Within r2SCAN meta-GGA, a Ga dangling bond with three N back-bonds plus an added F atom near the interface between Si3N4 and GaN(1-100) (0.6 Å from interface 1 on the GaN side) (remark: one site in one model; shallow levels aren't counted; a lower structure may be missing; the passivant also bonds to other atoms; the carrier is trapped on other atoms nearby) is found to have a stable charge with the Fermi level at the VBM of GaN of 1 e and a stable charge with the Fermi level at the CBM of GaN of 0.00 e.